{"compound": "ZnCdGa4O8", "space_group": "F-43m", "system": "at 7.5 GPa", "method": "PBEsol", "volume [Å³ per atom]": 11}